BaBiCuS3 (Cmcm, #63) by DFT (r2SCAN) → enthalpy of formation -1.09 eV atom⁻¹
CsMnF2 (P4/mmm, #123) by r2SCAN+U → enthalpy of formation -2.26 eV atom⁻¹
MnNi4H4 (I4/m, #87) by DFT (r2SCAN) → enthalpy of formation -0.08 eV atom⁻¹
Zr2Co3Ni (R-3m) by DFT (r2SCAN) → enthalpy of formation -0.26 eV atom⁻¹
CuMn2Cl6 (C2/m, #12) by DFT (PBE) → enthalpy of formation -0.92 eV atom⁻¹
ZnGaSbTe (R3m, #160) by r2SCAN+rVV10 → enthalpy of formation -0.35 eV atom⁻¹
Mg2MnN3 (Cmc2_1, #36) by DFT (PBE) → enthalpy of formation -0.54 eV atom⁻¹
Tl2O (R-3m, #166) by rev-vdW-DF2 → enthalpy of formation -0.64 eV atom⁻¹ [expt.: formation enthalpy -178.7 kJ/mol (298 K)]
NaEr(SO4)2 (P21/m) by r2SCAN0 → enthalpy of formation -2.31 eV atom⁻¹
SmTl9 (C2/m, #12) by DFT (r2SCAN) → enthalpy of formation -0.06 eV atom⁻¹
Eu2NiO4 (I4/mmm, #139) by r2SCAN+rVV10 → enthalpy of formation -2.65 eV atom⁻¹
K4PbO3 (Cc) by DFT (PBEsol) → enthalpy of formation -1.19 eV atom⁻¹